Simulation summary

- gas-phase dissociation Sn(allyl)2⁺ (rearranged) → Sn(allyl) + allyl⁺: ωB97M-V//ωB97X-D3(BJ) (remark: not checked against measurements) dissociation energy at 0 K 2.66 eV
- dissociation of Al(GeH3)Cl2⁺ into AlCl2⁺ and GeH3 in the gas phase: ωB97M-V//ωB97X-D3(BJ) (remark: not checked against measurements) dissociation energy at 0 K 1.27 eV